Simulation summary

Within DFT (PBEsol), YCo5 in P6/mmm (-2.25% uniaxial strain along [0001]) is found to have a lattice constant a of 4.869 Å, a lattice constant c of 3.807 Å, a density of 8.151 g/cm³, a mean distance to the nearest neighbour of 2.440 Å, a shortest distance from Y to its first shell of neighbours of 2.811 Å and a longest distance from Y to its first shell of neighbours of 3.090 Å. As measured, unstrained YCo5 (CaCu5 type, P6/mmm) has a = 4.94, c = 3.98 Å. As measured, unstrained YCo5 (P6/mmm) has a density of 7.6 g/cm³ (X-ray density).

TiNb2V3Co6 in P6_3mc was studied in DFT (PBE), where its lattice constant a equals 4.784 Å and its lattice constant c equals 15.86 Å.